1. Be<sub>3</sub>MnCoZn<sub>3</sub> (P-4m2, no. 115): DFT-LDA cell length a 3.489 Å, c-axis lattice parameter 6.707 Å, ρ 6.855 g/cm3, mean nearest-neighbor separation 2.381 Å, shortest Be nearest-neighbour distance 2.348 Å, largest Be–ligand distance in the first coordination shell 2.493 Å
2. L12 Fe<sub>3</sub>Pt (Pm-3m, no. 221), (001) in-plane biaxial strain of +2%: EAM (force field) (remark: without LO-TO splitting) highest-frequency Γ mode without LO–TO splitting 279 cm^-1
3. TaNb<sub>4</sub>P<sub>5</sub> (C2/m, no. 12): MACE-MPA-0 (machine-learned potential) E<sub>form</sub> -0.61 eV per atom
4. TiCo2Al (P4/mmm), -4.5% uniaxial strain along [001]: DFT (PBEsol) magnetization M 0.14 μB per atom [observed: unstrained TiCo2Al (L2_1, Fm-3m): saturation moment per atom = 0.177 μB]
5. CdMg<sub>3</sub>SeTe<sub>3</sub> (Pmm2, no. 25): HSE06 hybrid DFT calculated E<sub>gap</sub> 2.58 eV
6. MnMoAs<sub>2</sub>Cl<sub>2</sub> (Cm, no. 8), (001) in-plane biaxial strain of +0.8%: rev-vdW-DF2 magnetization M 0.37 μB per atom
7. VCo<sub>2</sub>Pd (R-3m, no. 166): DFT (PBE) average volume per atom 12.3 Å³/atom
8. CdHgSTe (P3m1, no. 156): DFT (PBEsol) min. optical phonon freq. at Γ (imag. as negative) 21.85 cm^-1